Crystal, Symmetry, Case, Method, Remark, A_iso(²⁹Si) [MHz], Axial component b of the ²⁹Si hyperfine tensor (A∥ = a + 2b) [MHz]
4H-SiC, P63mc, "O on C's site next to S on C's site, 4H polytype, charge +1, spin 1/2, on the hexagonal site of C and the hexagonal site of C, about C1 symmetry, nucleus: Si with 1 O at 1.77 Å and 3 C at 1.84 to 1.88 Å, 3.22 Å from the atom with the most spin", r²SCAN on HSE06 geometries, "probably depends on the cell's size; sensitive to the k-mesh; rough, as it's sensitive to the k-mesh; the isotropic part lacks core polarization", -54.1, -1.22
alpha-quartz SiO2, P3221, "Hf on Si's site next to interstitial Li, charge 0, spin 1/2, about C2 symmetry, nucleus: Si with 4 O at 1.60 to 1.63 Å, 3.17 Å from the atom with the most spin, mean of 2 alike", HSE06 hybrid DFT, this charge is never the stable one; the isotropic part lacks core polarization, 1.88, 0.24
Si, -, "Au at a substitutional site neighboring vanadium at an interstitial site, charge +2, spin 1, about C2v symmetry, nucleus: Si with 4 Si at 2.35 to 2.36 Å, 4.8 Å from the atom with the most spin, mean of 2 alike", PBEsol on HSE06 geometries, the isotropic part lacks core polarization, -7.06, 0.50
zinc-blende SiGe, F-43m, "Tc on Si's site, an ordered alloy, charge 0, spin 1/2, about D2d symmetry, nucleus: Si with 4 Ge at 2.40 to 2.41 Å, 3.93 Å from the atom with the most spin, mean of 8 alike", PBEsol on HSE06 geometries, another electronic state than HSE06's; not a gapped ground state in this method; the isotropic part lacks core polarization, -0.46, -0.16
sinoite (Si2N2O), -, "Co(Si), charge -1, spin 2, about C1 symmetry, nucleus: Si with 1 O at 1.63 Å and 3 N at 1.68 to 1.74 Å, 3.06 Å from the atom with the most spin", HSE06 hybrid DFT, the isotropic part lacks core polarization, -2.13, -0.58
beta-Si3N4, P6_3/m, "Rh(Si), charge -2, spin 3/2, about Cs symmetry, nucleus: Si with 4 N at 1.64 to 1.76 Å, 3.08 Å from the atom with the most spin, mean of 2 alike", HSE06 hybrid DFT, the isotropic part lacks core polarization, -4.17, 0.45
ZrSiO4, I41/amd, "F on O's site next to a vacancy of Si, charge 0, spin 1/2, about Cs symmetry, nucleus: Si with 4 O at 1.62 to 1.64 Å, 4.33 Å from the atom with the most spin, mean of 2 alike", DD-PBE0 on HSE06 geometries, the isotropic part lacks core polarization, 0.57, -0.13
zircon-type HfSiO4, -, "Y(Hf)–Y(Hf) pair, charge 0, spin 1, about C2h symmetry, nucleus: Si with 4 O at 1.59 to 1.68 Å, 1.68 Å from the atom with the most spin, mean of 2 alike", PBEsol on HSE06 geometries, the isotropic part lacks core polarization, 10.5, -0.31
hexagonal BN, -, "Be(B)–Si(B) pair, at the measured lattice, charge +1, spin 1/2, about C1 symmetry, nucleus: Si with 4 N at 1.63 to 1.99 Å, part of the defect, 4.06 Å from the atom with the most spin", DD-PBE0 on HSE06 geometries, the isotropic part lacks core polarization, 1.72, -0.21
HfO2, Pca21, "Mg on Hf's site next to Si on Hf's site, charge -3, spin 1/2, about C1 symmetry, nucleus: Si with 3 O at 1.67 to 1.70 Å, part of the defect and with the most spin", DD-PBE0 on HSE06 geometries, the electron may be partly the host's own; the isotropic part lacks core polarization, -1597, -59.8
diamond (C), -, "Si(C)–C(i) pair, charge +1, spin 1/2, about Cs symmetry, nucleus: Si with 4 C at 1.74 to 1.78 Å, part of the defect, 2.33 Å from the atom with the most spin", DD-PBE0 on HSE06 geometries, the isotropic part lacks core polarization, -1.88, -1.24